Calculations on In₂AlBi₃ [Cm] with GGA-PBEsol yield an average distance from the Bi site to its first coordination shell of 3.249 Å.